Task: estimate the DFT-PBEsol result for a (001) film of Sr₃Rh₄Zn₂ (roughly 8 angstroms thick, using the ordered phase's crystallographic axes).
Answer: lattice constant a 4.321 Å, lattice constant b 10.89 Å, mean distance to the nearest neighbour 2.665 Å and height between the outermost atoms 6.454 Å

Q: What does DFT-r2SCAN give for Au(Zr) (6-fold site) in Zr₃AlC₂ MAX phase (1 of 24 replaced)?
A: The lattice constant a is 3.344 Å, the lattice constant c is 19.86 Å, the mean distance from the doped site to its 6 nearest neighbours is 2.515 Å and the change in volume per atom is 0.126 %.

Task: estimate the DFT-r2SCAN result for rhombohedral Ti₂GaC (space group R3̄m).
Answer: lattice constant a 3.068 Å and lattice constant c 20.02 Å

Task: estimate the DFT-HSE06 result for orthorhombic Rb₂PdO₂ (space group Cmc2₁).
Answer: lattice constant a 3.182 Å, lattice constant b 11.44 Å and lattice constant c 10.13 Å